Simulation summary

According to PBEsol on HSE06 geometries, the Se_As–N_As complex in ZB GaAs (charge 0, spin 1/2, about Cs symmetry, nucleus: Ga with 1 N at 2.07 Å and 3 As at 2.49 to 2.50 Å, 3.29 Å from the atom with the most spin) (remark: this charge is never the stable one; the cell is far too small for this state; rough, as it's sensitive to the k-mesh; the isotropic part lacks core polarization) has an isotropic ⁶⁹Ga hyperfine coupling a of 47.5 MHz and an axial ⁶⁹Ga hyperfine coupling b (A∥ = a + 2b) of 3.70 MHz. At the r2SCAN+rVV10 level, a wurtzite Al0.67Sc0.33N(0001) capacitor with Ru(0001) electrodes under short-circuit boundary conditions (8 cation planes thick, ordered alloy with zigzag chains of the rarer cation, hcp Ru strained to fit the film, abrupt single-domain model, with 1/3 N added for each outermost cation at its top interface, polarized away from the top interface, at the interface that the polarization points away from) (remark: not checked against measurements) shows an areal density of N-N bonds of 1.2 per nm², a shortest length of N-N bonds of 1.39 Å and a mean length of N-N bonds of 1.39 Å. At the RPBE//r2SCAN+rVV10 level, the etch step *YF3 + *O + HF(g) + HF(g) → *YF3-F + *O-H + HF(g) (HF splitting its H-F bond over YF3 and O, with a second HF as the proton's relay) on fluorinated cubic bixbyite Y2O3(111) with F density 9.3 nm⁻² (simulation cell of 1.94 nm²) (remark: not checked against measurements; an adsorbed atom ends beneath the surface; the surface has many forms, and lower ones may exist) shows a reaction energy (from the separated reactants to the separated products, at the best site found) of -0.17 eV. At the HSE06 ΔSCF on r2SCAN geometries level, a Zn atom (with a share of the trapped electrons; neighbours O at 1.96 and 1.98 Å; H at 2.00 Å; nearest metal Ga at 2.47 Å; 1.53 Å from the defect) at an O vacancy holding one H (charge -1; as H on metal; the missing O was bonded to 1 In, 1 Ga and 1 Zn; nearest metals Zn at 1.5 Å, Ga at 1.8 Å, In at 2.0 Å, Ga at 2.7 Å and Zn at 3.5 Å) in In-Ga-Zn oxide (amorphous, 2:1:1 metal atomic ratio) (remark: not checked against measurements; a learned potential made the glass; the structure isn't a minimum in HSE06; it may ionize in a larger cell; metals trap two of the electrons, and in HSE06 such forms are almost never as stable as charge +1; without the cell's charged background, about 0.2 eV higher per unit of positive charge) shows a core-level Zn 2p binding-energy shift (relative to its element's mean in the defect-free film) of 0.32 eV. According to r2SCAN, Fe_Al in Y3Al5O12 garnet (at the 24d position, 4 × O at ⟨d⟩ = 1.77 Å) has a distance from the Fe atom to its nearest neighbour, O (charge +3) of 1.66 Å, a displacement of the Fe atom from the lattice site (charge +3) of 0.00 Å, a distance from the Fe atom to its nearest neighbour, O (charge +2) of 1.72 Å, a displacement of the Fe atom from the lattice site (charge +2) of 0.00 Å, a distance from the Fe atom to its nearest neighbour, O (charge +1) of 1.78 Å and a displacement of the Fe atom from the lattice site (charge +1) of 0.01 Å. According to r2SCAN, B1-phase GaN with Ca occupying 4.17% and Sn occupying 4.17% of cation sites (fully relaxed, single Ga44Ca2Sn2N48 SQS) (remark: not checked against measurements) has a lattice constant a of 4.267 Å. According to r2SCAN with HSE06 band edges, Ir on Ta's site in Ta3N5 (Cmcm) (on the 8f site with 6 N neighbours at a mean 2.09 Å, with chemical potentials relative to the elements of -0.44 eV for Ir and -1.68 eV for Ta) (remark: an unsure finite-size correction; not checked against measurements) has a formation energy with Fermi level at valence band top (charge +6) of 2.02 eV. At the ωB97M-V/SMD//B3LYP-D4 with no outer waters level, the aqueous conversion of [Sr(C10H12N2O8)(H2O)3]²⁻ (tricapped trigonal prismatic, singlet, ligand bound by 2 amine N and 4 carboxyl O) to [Sr(C10H12N2O8)(H2O)2]²⁻ (dodecahedral, singlet, ligand bound by 2 amine N and 4 carboxyl O) (balanced by liquid water; ligand, in any protonation state: ethylenediaminetetraacetate) (remark: not checked against measurements) shows a standard Gibbs energy change at 25 °C of -16.5 kJ/mol.